First-principles data

formula; case; functional; remark; result
subsurface Cl interstitial in NiSi(010) (Ni/Si termination); axes b < a < c, 1.7 Cl atoms/nm², most stable site 2.15 to 4.3 Å deep; r2SCAN+rVV10 on rescaled rev-vdW-DF2 geometries; "the same calculation in rev-vdW-DF2 missed its lab check on pure metals; a host atom moved far off its site; metastable, as a structure with a displaced host atom lies over 1 eV lower"; "absorption energy (Cl taken from gaseous HCl minus ½ H2, negative if exothermic) 5.87 eV; energy relative to Cl on the surface 7.27 eV"
subsurface carbon occupying an interstitial position in Ir(111); C: 1.7 at./nm², strongest-binding site 2.15–4.3 Å deep; RPBE on rescaled rev-vdW-DF2 geometries; the same calculation in rev-vdW-DF2 missed its lab check on pure metals; "absorption energy (C taken from gaseous CH4 minus 2 H2, negative if exothermic) 3.78 eV; energy relative to C on the surface 2.04 eV"